Calculated properties

We ran r2SCAN on Ga4TeSeS2 in Fmm2 and found that its maximum first-shell bond length around sulfur is 2.305 Å.
When W2Mo2STe7 in Pm (+2% uniaxial strain parallel to [100]) is calculated with rev-vdW-DF2, the maximum first-shell bond length around sulfur is 2.458 Å and the ⟨ε_⊥⟩ is -0.406 %.